DFT results

When monoclinic SiSe2F5 [C2/m, No. 12] (+2.25% shear deformation between [100] and [010]) is calculated with r2SCAN+D3(BJ), the density of states within about 0.2 eV of the Fermi level is 0.111 states/eV per atom, the energy relative to the unstrained cell is 0.808 meV/atom and the shear stress is 0.732 GPa.
We ran DFT (PBEsol) on ZrAuAl [F-43m] (+2% biaxial strain in the (001) plane) and found that its volume is 20.7 Å³/atom.